Computed values

Formula  Space group  Theory  Remark  Heat of formation [eV atom⁻¹]  expt.
tetragonal Sr₂MgBN₃  P4/mmm, no. 123  PET-OMAD-S (machine-learned potential)  -  -0.87  -
orthorhombic ordered In₀.₅Ga₀.₅Pd  Cmcm, no. 63  LDA  doubtful: it includes the strain energy of another functional's geometry  -0.53  -
cubic MgAgCuIn  F4̄3m, no. 216  RPA@r2SCAN  -  -0.11  -
cubic Sc₄O  Pm3̄m, no. 221  r²SCAN  -  -1.18  -
trigonal V₂PdCuS₄  P3̄m1, no. 164  PET-MAD-S 1.6 (machine-learned potential)  -  -0.82  -
rhombohedral In₇P₄As₂Sb  R3m, no. 160  r²SCAN  -  -0.33  -
orthorhombic zinc indate (ZnIn₂O₄)  Imma, no. 74  GGA-PBEsol  -  -1.53  -
monoclinic In₂GaAlSbP₃  Pm, no. 6  r²SCAN  -  -0.40  -
monoclinic InGa₂Sb₃  C2/m, no. 12  BLYP  doubtful: it includes the strain energy of another functional's geometry  -0.11  -
NiAs-type aluminium arsenide  P6₃/mmc, no. 194  r²SCAN  -  -0.31  AlAs (zincblende, F-43m): formation enthalpy -116.3 kJ/mol (300 K)
monoclinic Ca₄Sn₃As₅  Cm, no. 8  r2SCAN+SOC  -  -0.69  -
orthorhombic ReFeB₂  Amm2, no. 38  BLYP  doubtful: it includes the strain energy of another functional's geometry  -0.08  -